Simulation summary

The (010) surface of Pt2AgCu4Al3 (Cm) (8.4 Å film) was studied in PBE, where its work function equals 4.60 eV.
KNaTe(001) (Pnma, no. 62) (9.2-Å-thick slab) was studied in HSE06@PBE, where its ionization potential equals 3.96 eV.
Within MACE-MPA-0 (machine-learned potential), Hg₂ZnTe₃ (Imm2, no. 44) is found to have an energy of formation of -0.28 eV per atom.
Within HSEsol, a neutral S vacancy defect (next to 3 Cd and 1 Zn) in CdZnS₂ (P3m1, no. 156) (calculated in a cell of 36 atoms) is found to have a theoretical widest gap near the Fermi level of 2.775 eV and a theoretical gap between filled and empty levels of 2.775 eV.
Within PBEsol, a neutral Ta vacancy defect in a sheet of tantalum disulfide (36-site supercell, μ_S at the S-rich limit) (remark: doubtful) is found to have a defect formation energy of 0.85 eV.
A Pb substitutional on Sb (5-fold site) in Sb₂SSeI₂ (Pmn2₁, no. 31) (1/8 substitution) was studied in PBE+D3(BJ), where its theoretical widest gap near the Fermi level equals 1.394 eV and its theoretical gap between filled and empty levels equals 0.000 eV.
Within PBE+D3(BJ), a 2D sheet of PdTa₂S₃Se₃ (Cm, no. 8) (1L nanosheet) is found to have a mean distance to the nearest neighbour of 2.456 Å, a height between the outermost atoms of 3.863 Å, a lattice constant a of 3.294 Å and a lattice constant b of 18.54 Å.
Within HSE06@PBE, Ge₅Si₇ (R3, no. 146) is found to have a theoretical widest gap near the Fermi level of 0.942 eV and a theoretical gap between filled and empty levels of 0.942 eV.